{"formula": "BaZrN2", "sg": "P4/nmm, tetragonal", "case": "under 16 GPa", "xc": "PET-OMat-S (machine-learned potential)", "V/N [A^3/atom]": 16.4}
{"formula": "ScPtZn", "sg": "I4mm, tetragonal", "xc": "PBEsol", "V/N [A^3/atom]": 16.2}
{"formula": "Sr2Se3", "sg": "I4_1md, tetragonal", "case": "under 1 GPa", "xc": "PET-OMat-S (machine-learned potential)", "V/N [A^3/atom]": 28.1}
{"formula": "NaLi2PBr6", "sg": "R-3, rhombohedral", "xc": "r2SCAN+D3(BJ)-ATM", "V/N [A^3/atom]": 25.4}
{"formula": "TaNb3S8", "sg": "C2/m", "xc": "HSE06+D3(BJ)", "V/N [A^3/atom]": 17.8}
{"formula": "CsH2N", "sg": "Cm", "xc": "r2SCAN", "V/N [A^3/atom]": 18.8}
{"formula": "Ni5Al3", "sg": "Cmmm, orthorhombic", "case": "(100) plane strained biaxially by +2%", "xc": "OFR2", "V/N [A^3/atom]": 11.4}
{"formula": "Mg2La2Li2Si3Ge", "sg": "C2", "xc": "HSE06", "V/N [A^3/atom]": 20.8}
{"formula": "ordered CdS0.5Se0.5", "sg": "I-42d, tetragonal", "xc": "PBEsol", "V/N [A^3/atom]": 26.5}
{"formula": "MoPt4", "sg": "I4/m, tetragonal", "case": "(001) plane strained biaxially by -1%", "xc": "PBEsol", "V/N [A^3/atom]": 14.8}
{"formula": "ordered Mg0.4Hg0.6S", "sg": "R-3m, rhombohedral", "xc": "r2SCAN", "V/N [A^3/atom]": 19.8}
{"formula": "K3InNb2O8", "sg": "P-3m1, trigonal", "xc": "r2SCAN+D3(BJ)-ATM", "V/N [A^3/atom]": 16.4}